Cs3La(N3)6 (P-1) | r2SCAN | bulk modulus B0: 22 GPa
CaGeS2 (Pmc2_1, orthorhombic) | r2SCAN | bulk modulus B0: 46 GPa
CaScZn4 (Pmmm, orthorhombic) | r2SCAN | bulk modulus B0: 64 GPa
brownmillerite Sr2Fe2O5 (Pbcm, orthorhombic) | r2SCAN+U | bulk modulus B0: 128 GPa
La2PdPtSn4 (Pm) | r2SCAN | bulk modulus B0: 83 GPa
Ti4ZnSnC2 (P-6m2, hexagonal) | r2SCAN | bulk modulus B0: 140 GPa
BaPt4Al4 (I4/m, tetragonal) | r2SCAN | bulk modulus B0: 115 GPa
MgInGaS4 (I-4, tetragonal) | r2SCAN | bulk modulus B0: 39 GPa